First-principles data

TaTiC2 (space group P4mm, tetragonal), niobium substitutional on tantalum (Nb_Ta) (site 1 of 3), substituted fraction x = 1/12 by GGA-PBEsol => N(E) within ~0.4 eV of E_F 0.286 states/eV per atom